Simulation summary

Q: What does ωB97M-V/SMD//B3LYP-D4 give for the aqueous oxidation of the Si-H bond of Si(CH3)3-H (a cluster model of hydrogen-rich SiC or SiCO) by H2O2 (3 additional explicit water molecules, 1 M etchant, single-step oxidation) (remark: this method missed its lab check; probably too high, as this functional overestimates saddles with a long O-O bond)?
A: The electronic energy of the transition state relative to the separated reactants (Si-O forms, H-O forms, Si-H breaks, O-O breaks and 4 H transfers) is 125.5 kJ/mol.